Calculated properties

[HSE06@PBE] Sn5S9Se, freestanding sheet, under an in-plane biaxial strain of +1%: calculated minimum vertical band gap = 1.971 eV
[PBE] IrPtNi2Si4 (space group Pm), -2% biaxial strain in the (100) plane: average volume per atom = 13 Å³ per atom
[r²SCAN+rVV10] SnCdSe2 (space group P4mm, No. 99): calculated energy gap = 0.0 eV
[PBEsol] Fe5Ni3 (space group C222, No. 21), (001)-plane biaxial strain: -1%: average volume per atom = 11 Å³ per atom
[PBE] thortveitite-type In2Si2O7, (100)-plane biaxial strain: +2.25%: calculated energy gap = 2.4 eV
[PBE] BaPbAsI (space group Pmm2, No. 25) (remark: without LO-TO splitting): maximum zone-center phonon frequency (no LO-TO splitting) = 162 cm^-1
[LAK] CuTe2Cl, freestanding sheet: conduction band minimum below the vacuum level = 4.0 eV
[MACE-MPA-0 (machine-learned potential)] CsLi6BiO6 (space group R-3m, No. 166): lowest zone-center optical phonon frequency (negative if imaginary) = 80.39 cm^-1
[r2SCAN] TaNbO4 (space group I41md, No. 109): near-Fermi-level density of states (DOS, window half-width ≈ 0.4 eV) = 0.406 states/eV per atom
[PBEsol] LaLuAl2O6 (space group Imm2, No. 44), (100)-plane biaxial strain: -1.5%: total energy per atom referenced to zero strain = 6.979 meV atom⁻¹, average in-plane stress (tensile positive) = -6.993 GPa
[PET-OMAD-S (machine-learned potential)] ZrWHfC3 (space group P3m1, No. 156) (remark: without LO-TO splitting): maximum zone-center phonon frequency (no LO-TO splitting) = 678 cm^-1
[PBEsol] Sc2GaAlO6 (space group R3, No. 146), at 7.5 GPa (remark: doubtful): directionally averaged hole effective mass (harmonic mean) = 1.103 m0
[LAK] In2ScAlN4 (space group I-4), on the lattice of In2GaAlN4 (remark: doubtful): directionally averaged hole effective mass (harmonic mean) = 1.893 m0
[PBEsol] Sc5In2N7 (space group C2/m, No. 12), +1.6% biaxial (010) strain at constant perpendicular cell length: total energy per atom referenced to zero strain = 8.552 meV atom⁻¹, average in-plane stress (tensile positive) = 7.444 GPa
[LDA (VWN)] TaMoW2 (space group Pmmm): calculated energy gap = 0.0 eV
[LAK] TiMoAlC (space group P-6m2, No. 187) (remark: doubtful: it includes the strain energy of another functional's geometry): formation enthalpy = -0.5 eV atom⁻¹